Compound, Space group, Case, Theory, Remark, Result, observed
PdPtSi2, "Pmn2_1, #31", "(1 0 0)-oriented surface, 3.6 Å thin film", PBE, -, work function 4.92 eV, -
α-ytterbium(II) hydride, -, "(1 1 0)-oriented surface, 5.9 Å thin film", r2SCAN, doubtful: it includes the strain energy of another functional's geometry, surface energy 0.99 J/m², -
titanium monosilicide (TiSi), "Cmmm, #65", "(0 1 0)-oriented surface, 8.1 Å thin film", LDA, -, calculated band gap 0.00 eV, "bulk TiSi (Pnma): band gap 0 eV (metallic, no gap)"
CuSnO2, P4mm, "sheet, 3 layers", LDA+U, doubtful, density of states within about 0.2 eV of the Fermi level 0.346 states/eV per atom, -
barium yttrium tantalate (Ba2YTaO6), "Fm-3m, #225", "Mo incorporated on the Ta sublattice, 1/4 substitution", PBE, doubtful, net spin moment of the cell 0.998 μB; largest spin moment on one atom 0.732 μB, -
MgZn2S3, Cc, "(010) surface, 17.2 Å film", HSE06@PBE, -, electron affinity 2.93 eV, -
Mg3SSe2, "P3m1, #156", "(11-20)-oriented surface, 4.2 Å thin film", HSE06@PBE, -, calculated smallest direct gap 4.151 eV, -
ScHF2, P4/mmm, "O substituting for F, 12.5% O", PBEsol, doubtful, net spin moment of the cell 0.200 μB; largest spin moment on one atom 0.044 μB, -
BaSrTi2O6, R3m, "neutral O vacancy (5-fold site), 30-atom cell, from the pure elements", SevenNet-l3i5+D3(BJ) (machine-learned potential), -, defect formation energy 5.18 eV, -
IrZr2, "I4/mcm, #140", "(1 0 1)-oriented surface, 6.4 Å thin film", optB88-vdW, -, surface energy 2.06 J/m², -
InGaSeTe, P3m1, "sheet, 4 layers", PBE+D3(BJ), -, mean distance to the nearest neighbour 2.643 Å; height between the outermost atoms 29.91 Å; mean spacing of the layers 8.192 Å, -
Co3Fe, "P-6m2, #187", "(11-20)-oriented surface, 6.1 Å thin film", PBEsol, -, work function 4.46 eV, -
PtPd, -, "(101) slab, film thickness ~11 Å, {111}-oriented with respect to the parent cubic axes, Au in place of the outermost Pd", LDA, doubtful, density of states within about 0.2 eV of the Fermi level 1.609 states/eV per atom, -
FeMoP, "Pnma, #62", "(0 1 0)-oriented surface, 7.3 Å thin film", PBEsol, doubtful, mean distance to the nearest neighbour 2.294 Å; distance between the film's outermost nuclei 5.672 Å; shortest distance between two atoms 2.198 Å, -
YLuO3, P63/mmc, -, HSE06@PBE, -, calculated band gap 5.09 eV, -
GeSb2S2Te2, "R3m, #160", "2D slab, 1-layer", rev-vdW-DF2, doubtful, ionization potential 5.31 eV, -